Computed values

Formula  Symmetry  System  Theory  Remark  Result
α-gallium oxide  -  interstitial iron atom  DD-RSH-CAM  a lower state may be missing; this method missed its lab check on levels  0–0 transition energy for hole capture starting from charge state +2 3.36 eV; Franck–Condon relaxation energy on hole trapping by the +2 charge state 1.32 eV; ⟨ħω⟩ (h⁺ capture, initial q = +2) 69 meV; Huang–Rhys factor S (lower bound, hole capture, q = +2) 19.1; classical energy barrier for hole capture by multiphonon emission at charge +2 0.78 eV; peak emission energy Eem for hole capture at charge +2 (if radiative) 2.03 eV
h-boron nitride  -  sodium dopant on a boron site  r2SCAN+rVV10 with HSE06 band edges  -  0–0 transition energy for hole capture starting from charge state -1 2.78 eV; Franck–Condon relaxation energy on hole trapping by the -1 charge state 1.18 eV; ⟨ħω⟩ (h⁺ capture, initial q = -1) 58 meV; classical energy barrier for hole capture by multiphonon emission at charge -1 0.54 eV; emission FWHM at 300 K for hole capture in charge state -1 0.69 eV
α-aluminum fluoride  -  interstitial chlorine atom  r2SCAN with HSE06 band edges  a lower state may be missing; the guest may have taken a host atom's site  0–0 transition energy for hole capture starting from charge state -1 5.43 eV; Franck–Condon relaxation energy on hole trapping by the -1 charge state 3.17 eV; emission FWHM at 300 K for hole capture in charge state -1 1.01 eV
α-alumina  -  rhenium dopant on an aluminum site  r2SCAN with HSE06 band edges  -  0–0 transition energy for hole capture starting from charge state 0 4.80 eV; Franck–Condon relaxation energy on hole trapping by the 0 charge state 1.09 eV; ⟨ħω⟩ (h⁺ capture, initial q = 0) 94 meV; Huang–Rhys factor S (lower bound, hole capture, q = 0) 11.5; classical energy barrier for hole capture by multiphonon emission at charge 0 3.18 eV; emission FWHM at 300 K for hole capture in charge state 0 0.77 eV
2H-molybdenum diselenide  -  boron dopant on a selenium site  DD-RSH-CAM  -  zero-phonon transition energy for electron capture by the q = 0 defect 1.14 eV; Franck–Condon shift for electron capture at charge 0 0.08 eV; average phonon energy for electron capture in charge state 0 53 meV; HR factor S, lower limit (e⁻ capture, charge state 0) 1.6; classical barrier for nonradiative electron capture in the 0 charge state 3.34 eV; PL peak position for radiative electron capture by the 0 charge state 1.05 eV
tetragonal magnesium fluoride  -  molybdenum dopant on a magnesium site  r2SCAN with HSE06 band edges  an unsure finite-size correction  zero-phonon transition energy for electron capture by the q = +2 defect 6.80 eV; Franck–Condon shift for electron capture at charge +2 1.64 eV; average phonon energy for electron capture in charge state +2 73 meV; HR factor S, lower limit (e⁻ capture, charge state +2) 22.5; classical barrier for nonradiative electron capture in the +2 charge state 4.06 eV; 300 K emission peak width (FWHM) for capture of a CBM electron by the +2 charge state 0.86 eV
ordered GeSe0.75S0.25  P-1, #2  carbon dopant on a sulfur site, ordered alloy  r2SCAN+rVV10 with HSE06 band edges  -  zero-phonon transition energy for electron capture by the q = 0 defect 1.17 eV; Franck–Condon shift for electron capture at charge 0 1.23 eV; average phonon energy for electron capture in charge state 0 21 meV; classical barrier for nonradiative electron capture in the 0 charge state 0.00 eV
wurtzite GaN  P63mc  Hg on Ga's site  HSE06  a charge may not be stable; not checked against measurements  zero-phonon transition energy for electron capture by the q = 0 defect 2.52 eV; Franck–Condon shift for electron capture at charge 0 0.38 eV; average phonon energy for electron capture in charge state 0 60 meV; HR factor S, lower limit (e⁻ capture, charge state 0) 6.3; classical barrier for nonradiative electron capture in the 0 charge state 3.03 eV; PL peak position for radiative electron capture by the 0 charge state 2.14 eV
B-Ta2O5  C2/c  Ir on Ta's site  HSE06  -  zero-phonon transition energy for electron capture by the q = 0 defect 2.52 eV; Franck–Condon shift for electron capture at charge 0 0.96 eV; average phonon energy for electron capture in charge state 0 85 meV; HR factor S, lower limit (e⁻ capture, charge state 0) 11.4; classical barrier for nonradiative electron capture in the 0 charge state 0.62 eV; PL peak position for radiative electron capture by the 0 charge state 1.55 eV
cubic diamond (carbon)  -  interstitial potassium atom  HSE06  the carriers may be the host's own; a lower state may be missing; not converged with the cell's size; this method missed its lab check on levels  0–0 transition energy for hole capture starting from charge state 0 2.70 eV; Franck–Condon relaxation energy on hole trapping by the 0 charge state 0.17 eV; ⟨ħω⟩ (h⁺ capture, initial q = 0) 91 meV; Huang–Rhys factor S (lower bound, hole capture, q = 0) 1.9; classical energy barrier for hole capture by multiphonon emission at charge 0 9.23 eV; peak emission energy Eem for hole capture at charge 0 (if radiative) 2.53 eV
monoclinic HfO2  P21/c  Cr on Hf's site  HSE06  this method missed its lab check on levels  zero-phonon transition energy for electron capture by the q = 0 defect 4.22 eV; Franck–Condon shift for electron capture at charge 0 1.20 eV; average phonon energy for electron capture in charge state 0 79 meV; HR factor S, lower limit (e⁻ capture, charge state 0) 15.2; classical barrier for nonradiative electron capture in the 0 charge state 1.89 eV; PL peak position for radiative electron capture by the 0 charge state 3.02 eV
magnesium oxide  Fm-3m, #225  interstitial nickel atom  DD-RSH-CAM  a lower state may be missing; this method missed its lab check on levels  zero-phonon transition energy for electron capture by the q = +2 defect 4.30 eV; Franck–Condon shift for electron capture at charge +2 1.67 eV; average phonon energy for electron capture in charge state +2 73 meV; HR factor S, lower limit (e⁻ capture, charge state +2) 22.8; classical barrier for nonradiative electron capture in the +2 charge state 1.03 eV; PL peak position for radiative electron capture by the +2 charge state 2.63 eV